Computed values

hybrid DFT (HSE06) gives TaNbO5 (P21/c) a calculated min. direct gap of 4.09 eV, a bandgap calculated with spin–orbit coupling (SOC) of 4.07 eV and a calculated lowest direct energy gap with spin–orbit effects of 4.07 eV.

r²SCAN+rVV10 gives rhombohedral K3PaPu3Se8 (R-3m) a calculated min. direct gap of 0.26 eV and a bandgap calculated with spin–orbit coupling (SOC) of 0.20 eV.

hybrid DFT (HSE06) predicts that MgFeGaO4 (Imma) has a calculated min. direct gap of 3.12 eV.

DFT (r2SCAN) gives monoclinic LiRa3IrO6 (C2/c) a calculated min. direct gap of 0.45 eV and a bandgap calculated with spin–orbit coupling (SOC) of 0.26 eV.

hybrid DFT (HSE06) predicts that rhombohedral Na6CoBr8 (R-3m) has a calculated min. direct gap of 4.00 eV.

GW (G0W0 from r²SCAN) gives hexagonal SrTiO3 (P63/mmc) a calculated min. direct gap of 3.67 eV, a spectral weight of the quasiparticle peak at the VBM of 0.74, a QP weight at the CBM of 0.75, a bandgap calculated with spin–orbit coupling (SOC) of 3.67 eV and a calculated lowest direct energy gap with spin–orbit effects of 3.67 eV. As measured, SrTiO3 (cubic perovskite) has a smallest direct gap of 3.75 eV (298 K, Gamma-Gamma). As measured, SrTiO3 (perovskite, Pm-3m) has a band gap of 3.25 eV (indirect).

r²SCAN+rVV10 predicts that Cs5KH6 (C2/m) has a calculated min. direct gap of 2.62 eV.

hybrid DFT (HSE06) gives tetragonal CeNpN2Te (I4mm) a calculated min. direct gap of 1.32 eV.

r²SCAN+rVV10 predicts that C9H12CuN4O4 (P-1) has a calculated min. direct gap of 1.95 eV.

DFT (r2SCAN) predicts that SmYO2S (P3m1) (remark: 4f levels left out) has a calculated min. direct gap of 3.79 eV.

hybrid DFT (HSE06) gives CuCdF6 (R-3) a calculated min. direct gap of 1.35 eV.

hybrid DFT (HSE06) predicts that CuMn2(PO4)3 (P-1) has a calculated min. direct gap of 2.38 eV.

GW (G0W0 from r²SCAN) gives rhombohedral Bi2GeTe4 (R-3m) a calculated min. direct gap of 1.03 eV, a spectral weight of the quasiparticle peak at the VBM of 0.76 and a QP weight at the CBM of 0.78. As measured, it has a band gap of 0.18 eV.

DFT (r2SCAN) gives SrPbCdO2Cl2 (Cm) a calculated min. direct gap of 3.34 eV and a bandgap calculated with spin–orbit coupling (SOC) of 3.13 eV.

r²SCAN+U predicts that rhombohedral Ba2La2NiTe2O12 (R-3) has a calculated min. direct gap of 3.66 eV and a bandgap calculated with spin–orbit coupling (SOC) of 3.66 eV.

hybrid DFT (HSE06) predicts that tetragonal Ag5BiF8 (I-4m2) has a calculated min. direct gap of 3.53 eV, a bandgap calculated with spin–orbit coupling (SOC) of 3.01 eV and a calculated lowest direct energy gap with spin–orbit effects of 3.44 eV.